DFT results

optB88-vdW//rev-vdW-DF2 gives Ru(CH3C(O)CHC(CH2)O)(acac)(CO)2 adsorbed on Ru(0001) (acac: acetylacetonate) (remark: the same calculation in rev-vdW-DF2 missed its lab check) a ΔE_form (ref. Ru(s), CH4(g), H2O(g), H2(g)) of 10.05 eV.

rev-vdW-DF2 gives COOH_ads on molybdenum (321) (remark: this method missed its lab check) a ΔE_f (vs. H2O(g), CH4(g), H2(g)) of 0.37 eV.

r²SCAN predicts that O interstitial in amorphous InGaZnO4 (cooling rate 270 K/ps) (mean across sites, E_F at CBM, reservoir ½O2) (remark: a learned potential made the glass; not checked against measurements, and a related check on crystals missed) has an E_form, charge state 0 of 0.73 eV and an E_form, charge state -2 of -1.05 eV.

optB88-vdW//rev-vdW-DF2 gives C2H5_ads on iridium (211) (remark: the same calculation in rev-vdW-DF2 missed its lab check) an energy of formation from CH4(g) and H2(g) of 0.33 eV.

r²SCAN+rVV10//rev-vdW-DF2 gives cyclo[C(CHC)CCCHCH] adsorbed on Rh(211) (remark: the same calculation in rev-vdW-DF2 missed its lab check; the slab's lower magnetic state isn't used) an energy of formation from CH4(g) and H2(g) of 7.99 eV.